DFT results

crystal, space group, system, method, remark, result
HfCoGa2, Cmcm, "+2% equibiaxial strain in (100), other strain components zero", N12, -, density of states within about 0.2 eV of the Fermi energy 0.468 states/eV per atom
Ru2NiSi2, P3m1, -, DFT (PBEsol), -, density of states within about 0.2 eV of the Fermi energy 0.858 states/eV per atom
YNi4Cd, F-43m, biaxially strained by -0.5% in the (001) plane, DFT (PBEsol), -, density of states within about 0.2 eV of the Fermi energy 0.742 states/eV per atom; strain energy 0.584 meV/atom; mean in-plane stress (negative in compression) -1.185 GPa
CaRhCoSnSi, Imm2, -, DFT (r2SCAN), -, density of states within about 0.2 eV of the Fermi energy 0.351 states/eV per atom
Ni3O4, Cmmm, biaxially strained by +3% in the (001) plane, DFT (r2SCAN), -, density of states within about 0.2 eV of the Fermi energy 0.713 states/eV per atom; strain energy 11.79 meV/atom; mean in-plane stress (negative in compression) 6.968 GPa
CdBiSeS, R3m, -, DFT (PBEsol), -, density of states within about 0.2 eV of the Fermi energy 0.554 states/eV per atom
Rh2Pd3, R-3m, at 2 GPa, rSCAN, -, density of states within about 0.2 eV of the Fermi energy 1.679 states/eV per atom
Mn2Co3NiAu2N, Fmm2, biaxially strained by -1.5% in the (001) plane, hybrid DFT (HSE06), -, density of states within about 0.2 eV of the Fermi energy 0.332 states/eV per atom; spin polarization near the Fermi level -44.89 %; largest atomic spin magnetic moment 3.632 μ_B
YInOTe2, P4/nmm, -, DFT (PBEsol), -, density of states within about 0.2 eV of the Fermi energy 0.387 states/eV per atom
CrPt4Ni3, I4/mmm, -2.4% axial strain in the [001] direction, DFT (LDA), -, density of states within about 0.2 eV of the Fermi energy 1.577 states/eV per atom; spin polarization near the Fermi level 37.65 %; largest atomic spin magnetic moment 1.837 μ_B
InBiS2, R-3m, "+2.4% equibiaxial strain in (0001), other strain components zero", DFT (PBEsol), -, density of states within about 0.2 eV of the Fermi energy 0.150 states/eV per atom; Fermi-surface average of vF 10.71 10⁵ m/s; strain energy 10.02 meV/atom; mean in-plane stress (negative in compression) 2.751 GPa
Rh2MnIn, P4/mmm, -, vdW-DF2, -, density of states within about 0.2 eV of the Fermi energy 0.684 states/eV per atom; Fermi-surface average of vF 2.466 10⁵ m/s; spin polarization near the Fermi level 56.28 %; largest atomic spin magnetic moment 3.666 μ_B
Dy2CuGa, P4/mmm, -2.25% axial strain in the [001] direction, hybrid DFT (HSE06), not the ground state, "density of states within about 0.2 eV of the Fermi energy 0.535 states/eV per atom; spin polarization near the Fermi level 12.65 %; largest atomic spin magnetic moment 5.090 μ_B; strain energy 2.476 meV/atom; uniaxial stress (+ tensile, − compressive) -1.881 GPa"
CoNi7, Fm-3m, biaxially strained by -1.5% in the (001) plane, DFT (r2SCAN), -, density of states within about 0.2 eV of the Fermi energy 1.036 states/eV per atom; spin polarization near the Fermi level -76.81 %; largest atomic spin magnetic moment 1.900 μ_B
ε-dititanium nitride, P4_2/mnm, "[110], [001] shear strain component = +3%", hybrid DFT (HSE06), -, density of states within about 0.2 eV of the Fermi energy 0.355 states/eV per atom; strain energy 5.740 meV/atom; shearing stress 5.046 GPa
CdTaNi2, P4/mmm, -, hybrid DFT (HSE06), -, density of states within about 0.2 eV of the Fermi energy 0.267 states/eV per atom; Fermi-surface average of vF 6.821 10⁵ m/s
ZrSi3CGe3, P3m1, -, DFT (r2SCAN), -, density of states within about 0.2 eV of the Fermi energy 0.057 states/eV per atom
Sr2AgBi, P4/mmm, started as P4/mmm (form 2), hybrid DFT (HSE06), -, density of states within about 0.2 eV of the Fermi energy 0.229 states/eV per atom; Fermi-surface average of vF 6.855 10⁵ m/s
Pt3Te2, R32, biaxially strained by +0.75% in the (11-20) plane, DFT (PBEsol), -, density of states within about 0.2 eV of the Fermi energy 0.313 states/eV per atom; strain energy 1.158 meV/atom; mean in-plane stress (negative in compression) 1.212 GPa
LiMgLa2Ru2Si4, C222, +1.5% biaxial strain in the (001) plane, DFT (r2SCAN), -, density of states within about 0.2 eV of the Fermi energy 0.715 states/eV per atom; strain energy 4.535 meV/atom; mean in-plane stress (negative in compression) 2.576 GPa
YScSe, P4/nmm, biaxially strained by +0.8% in the (001) plane, DFT (LDA), -, density of states within about 0.2 eV of the Fermi energy 0.865 states/eV per atom
zinc nitride, I4/mmm, keeping the Mn3N2 lattice, OFR2, -, density of states within about 0.2 eV of the Fermi energy 0.255 states/eV per atom
Y2Zr2Se3S3, Pm, -, r2SCAN+SOC, doubtful, density of states within about 0.2 eV of the Fermi energy 0.267 states/eV per atom
MoS3, Cmcm, -, hybrid DFT (HSE06), -, density of states within about 0.2 eV of the Fermi energy 0.206 states/eV per atom
Ru3Al5, C2/m, -, DFT (r2SCAN), -, density of states within about 0.2 eV of the Fermi energy 0.408 states/eV per atom
UPd2Sn3, P6/mmm, -, HISS, not the ground state, density of states within about 0.2 eV of the Fermi energy 0.560 states/eV per atom; spin polarization near the Fermi level 48.59 %; largest atomic spin magnetic moment 2.562 μ_B
GdPd2Si2, I4/mmm, -, PBEsol+U, -, density of states within about 0.2 eV of the Fermi energy 0.511 states/eV per atom; spin polarization near the Fermi level -8.50 %; largest atomic spin magnetic moment 6.905 μ_B
V4ZnAlC2, P-6m2, "+3% strain along [1-100], no Poisson relaxation", hybrid DFT (HSE06), -, "density of states within about 0.2 eV of the Fermi energy 0.391 states/eV per atom; strain energy 10.63 meV/atom; uniaxial stress (+ tensile, − compressive) 9.989 GPa"
RbSmO2, R-3m, -, DFT (r2SCAN), -, density of states within about 0.2 eV of the Fermi energy 1.321 states/eV per atom; Fermi-surface average of vF 0.245 10⁵ m/s; spin polarization near the Fermi level 100 %; largest atomic spin magnetic moment 4.882 μ_B
Ta4Ga3Al, Pmm2, +1.5% uniaxial strain along [001], DFT (PBEsol), -, "density of states within about 0.2 eV of the Fermi energy 0.242 states/eV per atom; strain energy 2.464 meV/atom; uniaxial stress (+ tensile, − compressive) 3.154 GPa"
NiAl4, I4/m, biaxially strained by +2.4% in the (001) plane, DFT (r2SCAN), -, density of states within about 0.2 eV of the Fermi energy 0.405 states/eV per atom; strain energy 8.612 meV/atom; mean in-plane stress (negative in compression) 3.710 GPa
Zr3PO, R-3, -, DFT (PBEsol), -, density of states within about 0.2 eV of the Fermi energy 0.428 states/eV per atom